Simulation summary

Within HSE06, cubic Hf3N4 (I-43d) (+1.5% biaxial strain in the (110) plane) is found to have a density of 12.83 g/cm³, a mean distance to the nearest neighbour of 2.183 Å, a shortest distance from Hf to its first shell of neighbours of 2.181 Å, a longest distance from Hf to its first shell of neighbours of 2.528 Å and a strain normal to the (110) plane of -0.961 %. Measurements on unstrained Hf3N4 (cubic (c-Hf3N4), I-43d) find a density of 13.06 g/cm³.
CaAuCd3 (I4mm) was studied in PBEsol, where its density equals 8.214 g/cm³, its mean distance to the nearest neighbour equals 2.841 Å, its lattice constant a equals 4.176 Å, its lattice constant c equals 13.31 Å and its mean distance from the Cd site to its first shell of neighbours equals 2.906 Å.
NbRuO4 (Cmmm) was studied in r²SCAN, where its density equals 6.375 g/cm³, its mean distance to the nearest neighbour equals 2.000 Å, its lattice constant a equals 6.508 Å, its lattice constant b equals 6.606 Å, its lattice constant c equals 3.126 Å and its mean distance from the Ru site to its 6 nearest neighbours equals 2.019 Å.
MnRuRhGe (F-43m) (-1% biaxial strain in the (001) plane) was studied in PBEsol, where its density equals 10.48 g/cm³, its mean distance to the nearest neighbour equals 2.575 Å, its shortest distance from Ru to its first shell of neighbours equals 2.575 Å, its longest distance from Ru to its first shell of neighbours equals 2.575 Å and its strain normal to the (001) plane equals 1.197 %.